Calculated properties

HSE06 hybrid DFT predicts that Sr4CrFeO6 in No. 12 has a theoretical minimum direct band gap of 1.807 eV and a maximum local spin moment of 3.596 Bohr magnetons. r2SCAN meta-GGA gives Rb4Al5In in No. 44 (remark: doubtful: the gap is so narrow that the bands may be crossed or inverted) a theoretical minimum direct band gap of 0.466 eV.